Relaxed structures from a DFT study of the gas-phase insertion ScBr3 + GeH2 → Sc(GeH2Br)Br2

They can include metastable forms and fragments. Learned potentials proposed many of the starting structures.

A free molecule (3 Br, 1 Ge, 2 H and 1 Sc atoms, singlet), relaxed in ωB97X-D3(BJ):
7
pbc="F F F"
Sc -0.607 -1.187 0.074
Br 0.651 -3.059 -0.802
Br -3.025 -1.117 0.058
Ge 0.512 1.163 -0.445
H 2.02 1.438 -0.637
H -0.094 2.554 -0.152
Br 0.543 0.207 1.903
